{"formula": "orthorhombic CaZrO3", "sg": "Pnma", "case": "P substituting for O (4-fold site), 1 in 24", "xc": "DFT-HSE06", "calculated largest energy gap near the Fermi level [eV]": 1.914, "calculated HOMO-LUMO gap [eV]": 1.856, "total magnetic moment per cell [μB]": 1, "largest local spin magnetic moment μ_spin [μB]": 0.339}
{"formula": "Ti2PS2", "sg": "R-3m", "case": "sheet, 2 layers", "xc": "DFT-r2SCAN", "work function [eV]": 5.7}
{"formula": "Ta₂Co", "sg": "I4/mcm, no. 140", "case": "Ir on the Co site, on 1 of 8 sublattice sites", "xc": "DFT-PBEsol", "substitution energy [eV]": -0.4}
{"formula": "Ti₂MoMn₃", "case": "thin (110)-oriented layer, ≈8-Å-thick layer", "xc": "DFT-r2SCAN", "remark": "doubtful", "density of states within about 0.2 eV of the Fermi energy [states/eV per atom]": 0.807, "spin polarization P close to the Fermi level [%]": -31.87, "largest local spin magnetic moment μ_spin [μB]": 3.111}
{"formula": "Ta4IrCo", "sg": "P4/mcc", "case": "(101) surface, 5.9 Å film", "xc": "DFT-r2SCAN", "⟨dNN⟩ [Å]": 2.536, "extent of the slab's atomic coordinates along the surface normal [Å]": 4.297, "smallest interatomic separation [Å]": 2.412}
{"formula": "ZrNbSe4", "sg": "P2/m", "case": "sheet, 1 layer", "xc": "DFT (LDA)", "density of states within about 0.2 eV of the Fermi energy [states/eV per atom]": 0.462}
{"formula": "Mo₄BSi", "sg": "P4/mcc, no. 124", "xc": "DFT-PBEsol", "volume per atom [Å3/atom]": 13}
{"formula": "InP", "sg": "P42/mnm", "case": "(001) surface, 6.2 Å film", "xc": "DFT-r2SCAN", "specific surface energy [J m⁻²]": 0.7, "observed": "InP (F-43m): surface energy 0.86 J/m² (single crystal, (110) face, indentation bend fracture)"}